Computed values

[r2SCAN meta-GGA] L21 Fe₂TiSi: cell volume per atom = 11.2 Å^3/atom
[DFT (PBEsol)] ScZr4Ru3 (space group P4/mmm): cell volume per atom = 18.2 Å^3/atom
[HSE06+D3] InAl₄BiSb₄ (indium aluminum bismuth antimonide) (space group R3m, No. 160): cell volume per atom = 29.6 Å^3/atom
[r²SCAN+rVV10] GaSiTe (space group R3̄m, No. 166): cell volume per atom = 26.6 Å^3/atom
[r2SCAN meta-GGA] ZnGa₂GeN₄ (space group I4̄, No. 82): cell volume per atom = 11.4 Å^3/atom
[r2SCAN meta-GGA] Ba2Sn3O8 (space group C2/m): cell volume per atom = 16.2 Å^3/atom
[r²SCANh] HgZn4Si5As10 (space group P1): cell volume per atom = 21.9 Å^3/atom
[HSE06 hybrid DFT] Cu3BSe4 (space group I-42m): cell volume per atom = 18.7 Å^3/atom